platinum, +2.4% biaxial strain in the (001) plane by DFT (PBEsol) → basal-plane resistivity scaling figure of merit (ρ0λ) 3.596 10⁻¹⁶ Ω m², ρλ along the c-axis 3.453 10⁻¹⁶ Ω m², energy relative to the unstrained structure 12.14 meV per atom, mean in-plane stress σ∥ (positive = tensile) 4.821 GPa
β-tin (space group No. 141), +1.5% biaxial strain in the (001) plane by DFT (PBEsol) → basal-plane resistivity scaling figure of merit (ρ0λ) 7.783 10⁻¹⁶ Ω m², ρλ along the c-axis 9.015 10⁻¹⁶ Ω m², energy relative to the unstrained structure 3.989 meV per atom, mean in-plane stress σ∥ (positive = tensile) 1.533 GPa
NiAs-type nickel antimonide, -1.5% uniaxial strain along [0001] by DFT (PBEsol) → basal-plane resistivity scaling figure of merit (ρ0λ) 8.787 10⁻¹⁶ Ω m², ρλ along the c-axis 10.18 10⁻¹⁶ Ω m², energy relative to the unstrained structure 1.937 meV per atom, uniaxial stress (tension positive) -2.254 GPa
Ba2N (space group R-3m), +3% biaxial strain in the (0001) plane by DFT (PBEsol) → basal-plane resistivity scaling figure of merit (ρ0λ) 24.87 10⁻¹⁶ Ω m², ρλ along the c-axis 87.71 10⁻¹⁶ Ω m², mean in-plane stress σ∥ (positive = tensile) 1.776 GPa
WAlC2 (space group P3m1) by r2SCAN meta-GGA → basal-plane resistivity scaling figure of merit (ρ0λ) 17.88 10⁻¹⁶ Ω m², ρλ along the c-axis 12.90 10⁻¹⁶ Ω m²
gamma-TiAl (space group P4/mmm), at 2 GPa by r2SCAN meta-GGA → basal-plane resistivity scaling figure of merit (ρ0λ) 8.421 10⁻¹⁶ Ω m², ρλ along the c-axis 10.59 10⁻¹⁶ Ω m²
L12 ScAl3 (space group Pm-3m), +1.6% biaxial strain in the (111) plane by DFT (PBEsol) → basal-plane resistivity scaling figure of merit (ρ0λ) 12.67 10⁻¹⁶ Ω m², ρλ along the c-axis 13.03 10⁻¹⁶ Ω m², energy relative to the unstrained structure 5.329 meV per atom, mean in-plane stress σ∥ (positive = tensile) 3.094 GPa
iridium, +1.2% uniaxial strain along [001] by AM05 → basal-plane resistivity scaling figure of merit (ρ0λ) 3.731 10⁻¹⁶ Ω m², ρλ along the c-axis 3.624 10⁻¹⁶ Ω m²
HfMoC (space group P3m1) by r2SCAN meta-GGA → basal-plane resistivity scaling figure of merit (ρ0λ) 30.09 10⁻¹⁶ Ω m², ρλ along the c-axis 39.41 10⁻¹⁶ Ω m²
fluorite-type purple plague, +1% biaxial strain in the (001) plane by r2SCAN meta-GGA → basal-plane resistivity scaling figure of merit (ρ0λ) 10.00 10⁻¹⁶ Ω m², ρλ along the c-axis 10.57 10⁻¹⁶ Ω m², energy relative to the unstrained structure 1.495 meV per atom, mean in-plane stress σ∥ (positive = tensile) 1.302 GPa
cubic HfRh3 (space group No. 221), -3.6% biaxial strain in the (001) plane, other dimensions held by DFT (PBEsol) → basal-plane resistivity scaling figure of merit (ρ0λ) 6.745 10⁻¹⁶ Ω m², ρλ along the c-axis 7.294 10⁻¹⁶ Ω m², energy relative to the unstrained structure 73.33 meV per atom, mean in-plane stress σ∥ (positive = tensile) -24.35 GPa
hcp silver (space group No. 194) by DFT (PBEsol) → basal-plane resistivity scaling figure of merit (ρ0λ) 7.973 10⁻¹⁶ Ω m², ρλ along the c-axis 8.749 10⁻¹⁶ Ω m²